First-principles data

Q: What does ωB97M-V//ωB97X-D3(BJ) give for the gas-phase dissociation V(vinyl)Cl3 → V(vinyl)Cl2 + Cl (remark: not checked against measurements; unsure, as CCSD(T) disagrees)?
A: The bond dissociation energy at 0 K is 3.02 eV.

Task: estimate the detailed balance with unit sticking on r²SCAN+rVV10//rev-vdW-DF2 result for NHNH on Ru(101̄5) (remark: the same calculation in rev-vdW-DF2 missed its lab check on binding energies).
Answer: log10 of the desorption rate constant in s⁻¹ (200 °C) -18.6, log10 of the desorption rate constant in s⁻¹ (300 °C) -12.3 and log10 of the desorption rate constant in s⁻¹ (400 °C) -7.9

Task: estimate the DD-RSH-CAM result for Hf on Nb's site in ferroelectric LiNbO3 (space group R3c) (remark: spin-orbit coupling matters here, and is left out; less sure for a partly filled d or f shell; this method missed its lab check).
Answer: transition level above valence band (+3/-1) 1.97 eV and transition level below conduction band (+3/-1) 4.32 eV

Q: What does PBEsol + Boltzmann transport with electron-phonon scattering give for B1 HfN (remark: the same calculation in r2SCAN missed its lab check)?
A: The phonon-limited resistivity at 295 K is 10.7 μΩ cm and the electron mean free path at 295 K, as ρλ over the phonon-limited resistivity is 6.03 nm.

Q: What does rev-vdW-DF2//r²SCAN+rVV10 give for the ligand transfer O* + NbCl5 → O-NbCl4* + Cl*, which hands Cl to a top Zn atom (originally bonded to 3 O) on clean wurtzite ZnO(101̄0) surface (cell area 1.34 nm²) (remark: not checked against measurements)?
A: The adsorption energy before reaction (negative if bound) is -3.33 eV, the reaction energy (from the separated reactants to the product) is -3.51 eV and the reaction energy (from the separated reactants to the product, at the best site found) is -3.60 eV.

Task: estimate the DFT (r2SCAN) result for an O atom (bonded to 2 In and 2 Ga; 3.22 Å from the defect) at interstitial H (charge -1; as H on metal; nearest metals In at 1.9 Å, In at 2.0 Å, Zn at 2.8 Å, In at 2.9 Å and Ga at 3.2 Å) in amorphous oxide with a metal composition of In:Ga:Zn = 1:4:1 (remark: not checked against measurements; a learned potential made the glass; usually not the lowest form at this charge; without the cell's charged background, about 0.2 eV higher per unit of positive charge; with the core hole its sign may differ).
Answer: initial-state O 1s binding-energy shift (relative to its element's mean in the defect-free film) 0.14 eV and initial-state O 1s binding-energy shift (relative to the same atom without the defect) -0.21 eV

Task: estimate the CCSD(T)//ωB97X-D3(BJ) result for dissociative electron attachment to gas-phase BHBr yielding Br⁻ and BH (remark: not checked against measurements).
Answer: thermochemical threshold energy at 0 K 0.23 eV

Task: estimate the PBEsol on r²SCAN+rVV10 geometries result for a tetragonal P4mm BaTiO₃(001) ferroelectric capacitor with Rh(001) electrodes under short-circuit boundary conditions (16 cation planes thick, ending in TiO2 below and BaO above, fcc Rh strained to fit the film, abrupt single-domain model, polarized toward the top interface) (remark: the same calculation in HSE06 missed its lab check).
Answer: electron barrier (interface that the polarization points away from) 0.31 eV, electron barrier (interface that the polarization points toward) 0.63 eV, hole barrier (interface that the polarization points away from) 1.52 eV and hole barrier (interface that the polarization points toward) 1.20 eV

Q: What does DLPNO-CCSD(T)/CBS//B3LYP-D4 plus ωB97M-V/SMD solvation with no outer waters give for the complexation equilibrium [Ga(HO₂)₂(H₂O)₄]⁺ + HO₂⁻ ⇄ [Ga(HO₂)₃(H₂O)₂] + 2 H₂O in water (ligand, in any protonation state: peroxide) (remark: the same calculation in ωB97M-V/SMD missed its lab check; the method's mean absolute error on like measurements is 9.5 log units)?
A: The log10 of the binding constant at 25 °C is 18.8.

Q: What does DFT (LDA) give for an antiparallel bilayer of GaS on H-MoTe2 in AbA AccA stacking (sites lettered from the bottom, anions in capitals, strained to a common lattice) (remark: not checked against measurements)?
A: The energy relative to AbA BaaB stacking is 66.73 meV per unit cell, the interlayer spacing between the facing atomic planes is 3.921 Å and the electrostatic potential step (vacuum above minus below) is -1.2 mV.

Q: What does DFT (r2SCAN) give for an O₂_i molecule in a-In-Ga-Zn-O at an In:Ga:Zn atomic ratio of 1:1:4 (adjacent to a void, where the 0 charge state is a spin-triplet O₂ molecule with one O coordinated to Zn at 2.44 Å and the other to no cation, E_F at the conduction band edge, with respect to gaseous O₂) (remark: a learned potential made the glass; not checked against measurements, and a related check on crystals missed; without dispersion; one site in one model)?
A: The formation energy (charge 0) is 0.58 eV, the formation energy (charge -1) is -0.14 eV and the formation energy (charge -2) is -0.23 eV.

Task: estimate the rev-vdW-DF2//r²SCAN+rVV10 result for an inhibitor layer of ethanol (bound by EtOH + OH* → C2H5O* + H2O) on hydroxylated m-ZrO₂(1̄11) with 4.5 × 10¹⁴ bridging OH/cm² (supercell area of 1.33 nm²) (remark: r2SCAN+rVV10 missed its lab check on layers' densities and losses).
Answer: reaction energy per added molecule (from 0 to 0.8 per nm²) -0.17 eV, reaction energy per added molecule (from 0.8 to 1.5 per nm²) -0.17 eV, reaction energy per added molecule (from 1.5 to 2.3 per nm²) -0.19 eV, reaction energy per added molecule (from 2.3 to 3 per nm²) -0.19 eV, reaction energy per added molecule (from 3 to 3.8 per nm²) -0.18 eV and reaction energy per added molecule (from 3.8 to 4.5 per nm²) -0.12 eV

Task: estimate the DFT (LDA) result for polar Pca2₁ Hf₀.₅Zr₀.₅O₂ with cation-site fractions of 3.12% La and 3.12% Ta (unstressed, disorder represented by a single Hf₁₅Zr₁₅LaTaO₆₄ quasirandom cell) (remark: not checked against measurements).
Answer: mean optical permittivity 5.35

Q: What does r²SCAN+rVV10 with PBEsol's Born charges and ε∞ give for perovskite BaTiO3 ((110) film at +2% biaxial strain, space group Cm, pseudocubic axes a ≤ b, single domain at 0 K and fixed strain) (remark: this method missed its lab check; the cell is polar, so this may be a frozen ferroelectric's response)?
A: The permittivity between fields of ±1 MV/cm (normal to the film) is 41.6, the polarization induced by 1 MV/cm (normal to the film, in the stiffer sense) is 3.60 μC/cm² and the energy density stored at 1 MV/cm (normal to the film, in the stiffer sense) is 1.79 J/cm³.

Q: What does transition-state theory on r²SCAN+rVV10 give for the reaction [C2H5O]* + MoCl5 → Cl* + [C2H5O]MoCl4 at a full inhibitor layer of ethanol (bound by EtOH + OH* → C2H5O* + H2O; 3.4 per nm²) on amorphous SiO2 with 4.1 OH per nm² (1.45 nm² cell, gas at 10 Pa) (remark: not checked against measurements; one patch of a glass that a learned potential made; the slab has a lower form; with estimated vibrations)?
A: The log10 of the net rate per site in s⁻¹, ignoring competing reactions (250 °C) is -6.4, the log10 of the net rate per site in s⁻¹, ignoring competing reactions (400 °C) is -5.4 and the log10 of the net rate per site in s⁻¹, ignoring competing reactions (550 °C) is -4.6.

Q: What does rev-vdW-DF2 give for intralayer Ti interstitial in free-standing monolayer 2H-MoTe₂ (remark: such values missed their lab check)?
A: The transition level above valence band (+1/0) is -0.11 eV, the transition level below conduction band (+1/0) is 1.22 eV, the transition level relative to the vacuum level (+1/0) is -5.19 eV, the transition level above valence band (0/-1) is 1.23 eV, the transition level below conduction band (0/-1) is -0.12 eV and the transition level relative to the vacuum level (0/-1) is -3.85 eV.

Task: estimate the rev-vdW-DF2 result for the splitting of adsorbed CH₃CCH into adsorbed CH₃CC and one hydrogen adatom on the nitrogen-terminated (101̄1) plane of epsilon-phase TaN (remark: this method missed its lab check).
Answer: activation barrier from the adsorbed reactant 1.31 eV and energy of the transition state relative to the gas-phase reactant -2.22 eV

Q: What does a collision-limit estimate on ωB97M-V//PBE0-D3(BJ) give for the gas-phase reaction YCl3(OMe2) → YCl3 + Me2O (remark: not checked against measurements)?
A: The log10 of an upper bound on the high-pressure rate constant in s⁻¹ (200 °C) is 2.1, the log10 of an upper bound on the high-pressure rate constant in s⁻¹ (300 °C) is 4.8 and the log10 of an upper bound on the high-pressure rate constant in s⁻¹ (400 °C) is 6.7.

Task: estimate the PBEsol + defect scattering theory result for interstitial Cl in OsAl (space group Pm-3m) (remark: not checked against measurements; spin-orbit coupling would change it).
Answer: residual resistivity in the dilute limit 5.01 μΩ cm per at.%

Task: estimate the harmonic transition-state theory on RPBE//rev-vdW-DF2 result for the reaction Al(C2H5)2(Cp)* → Al(C2H5)2* + (Cp)* on Al-terminated Al3Ta(110) (remark: the reactant is unbound in this method, so this means little).
Answer: log10 of the forward rate constant in s⁻¹ (200 °C) 12.0, log10 of the forward rate constant in s⁻¹ (300 °C) 12.2 and log10 of the forward rate constant in s⁻¹ (400 °C) 12.3

Task: estimate the HISS + transition-state theory with a kT/h prefactor result for a Si3≡Si• dangling bond near the Al₂O₃/Si(001) interface (0.9 Å into the Si from interface 1, the upper (001) face of Si against Al2O3, total charge 0, reaction: Si• + NH3 → Si-NH2 + H) (remark: one path at one site in one model; the bonds that change differ from those named; the released atom ends up bonded, not free; not checked against measurements).
Answer: log10 of the zero-point-corrected forward rate per second (at 125 °C) -9.6 and log10 of the zero-point-corrected forward rate per second (at 400 °C) -0.2

Task: estimate the DFT (PBEsol) result for rutile TiO₂ with 2 Ti replaced by Er and 1 oxygen vacancy in a supercell of 8 formula units (energetically preferred among the configurations studied, free of stress, space group No. 44 (Imm2), a ≤ b (ideal rutile host axes)) (remark: not checked against measurements).
Answer: lattice constant a 4.735 Å, lattice constant b 4.735 Å, lattice constant c 3.115 Å, volume per formula unit 34.74 Å³ and largest deviation of a cell angle from 90° 5.8 degrees

Q: What does r²SCAN on r²SCAN+rVV10 geometries give for one triplet O2 molecule in amorphous SiOC (9 at.% C, no H, modeled as Si₄₂C₁₀O₆₄) (bottleneck of one simulation box, ring composition Si6C1O5, nearest atom of the unperturbed glass 1.7 Å from the center, minimum guest–host separation r(O···O) = 2.31 Å) (remark: not checked against measurements; the glass is a bond-switching model; the search can miss sites where the gas takes an electron or reacts)?
A: The barrier to permeation (highest point of the easiest path through the glass, relative to the free gas) is 2.42 eV and the barrier to diffusion (highest point of the easiest path through the glass, relative to the lowest site) is 2.52 eV.

Q: What does hybrid DFT (HSE06) give for Tc on Ga's site in beta-Ga2O3 (space group C2/m) (on the Ga site with 6 O neighbours at a mean 2.00 Å, net spin 2 μB at charge +2 and 3 μB at charge +1)?
A: The transition level above valence band (+2/+1) is 0.86 eV and the transition level below conduction band (+2/+1) is 3.34 eV.

Task: estimate the transition-state theory on rev-vdW-DF2//r²SCAN+rVV10 result for the reaction RuCp2 → C10H9Ru* + H* (by C-H scission, on the surface's metal atoms; RuCp2 = bis(cyclopentadienyl)ruthenium) at a full inhibitor layer of butanethiol (bound by BuSH → C4H9S* + ½ H2; 5.6 per nm²), less one molecule per cell, on pristine TiN(100) (1.78 nm² surface unit cell, gas-phase pressure of 10 Pa) (remark: not checked against measurements; from a constrained structure, not a true saddle; the final products' energy is unknown; the reference layer relaxed to a lower form; with estimated vibrations).
Answer: log10 of the net rate per site in s⁻¹, ignoring competing reactions (150 °C) -43.9, log10 of the net rate per site in s⁻¹, ignoring competing reactions (250 °C) -35.5 and log10 of the net rate per site in s⁻¹, ignoring competing reactions (350 °C) -29.7

Q: What does hybrid DFT (HSE06) give for V_O + 2 F near the a-Al₂O₃/a-In₃GaZn₂O₈ interface (at a depth of 6.7 Å in amorphous In₃GaZn₂O₈ from interface 2) (remark: one site in one model; the defect moves or rebonds away from this site; a lower structure may be missing; not checked against measurements)?
A: The binding energy (positive if bound) relative to 2 free F atoms (Fermi level at the VBM of amorphous In3GaZn2O8) is 2.76 eV, the binding energy (positive if bound) relative to 2 free F atoms (Fermi level at mid-gap of amorphous In3GaZn2O8) is 5.02 eV and the binding energy (positive if bound) relative to 2 free F atoms (Fermi level at the CBM of amorphous In3GaZn2O8) is 7.29 eV.

Q: What does RPBE give for a Rh-on-Ni substitution in beta-NiAl (remark: not checked against measurements)?
A: The relaxation volume is 3.5 Å³, the slope of the formation energy with tensile biaxial strain in the (001) plane is -22 meV/% and the slope of the formation energy with tensile strain under uniaxial stress along [100] is -7 meV/%.

Task: estimate the r²SCAN on PBEsol geometries result for the 1/2⟨111⟩ edge dislocation in W (space group Im-3m) (Burgers vector 1/2⟨111⟩, line along ⟨112⟩, glide plane (110), dipole array with cores 24 Å apart) (remark: not checked against measurements).
Answer: line energy (core and elastic parts) 2.230 eV/Å

Q: What does DFT (r2SCAN) give for a Zn atom (bonded to 4 O; 3.78 Å from the defect) at interstitial H (charge -1; as H on metal; nearest metals Zn at 1.7 Å, Zn at 1.8 Å, Ga at 2.5 Å, Zn at 3.1 Å and Ga at 3.3 Å) in non-crystalline Ga-Zn oxide of metal composition Ga:Zn = 1:1 (remark: such values missed their lab check; a learned potential made the glass; usually not the lowest form at this charge)?
A: The quadrupole coupling C_Q of ⁶⁷Zn is 13.3 MHz and the field-gradient asymmetry η is 0.46.

Q: What does B2GP-PLYP-D3(BJ)//ωB97X-D3(BJ) give for the Cl-loss channel forming PF₂⁻ in DEA to gaseous PF₂Cl (remark: not checked against measurements)?
A: The thermochemical threshold energy at 0 K is 2.93 eV.

Task: estimate the PBE0-D3(BJ) on r²SCAN+rVV10 geometries result for one H2 molecule in Si₃₂C₁₆O₄₈H₃₂ model of organosilicate glass (SiCOH) in which one bridge in four is CH₂ (lowest-energy site in one cell, centered 2.73 Å from the nearest atom of the pristine glass, shortest H–H contact 2.65 Å) (remark: not checked against measurements; the glass is a bond-switching model).
Answer: solution energy (from the free gas, negative if bound) -0.14 eV

Task: estimate the B2GP-PLYP-D3(BJ)//ωB97X-D3(BJ) result for the gas-phase dissociative ionization e⁻ + V(NEtMe)4 → V(NEtMe)3⁺ (rearranged) + NEtMe + 2 e⁻ (remark: not checked against measurements; spin-contaminated).
Answer: thermochemical threshold energy at 0 K 8.63 eV